- Ba2CaSn3O9 (space group Cmmm): HSE06 calculated band gap 2.88 eV
- PbZnTe2 (lead zinc telluride) (space group #115), lattice fixed to that of HgZnTe2: PBE (remark: doubtful: the gap is so narrow that the bands may be crossed or inverted) calculated band gap 0.08 eV
- GaP (gallium phosphide) (space group #166): LDA calculated band gap 0.66 eV; vs experimental value: GaP (phase not stated): band gap 2.3 eV (rounded value)
- Na4Br3Cl (space group #221), at 1 GPa: HSE06 calculated band gap 5.65 eV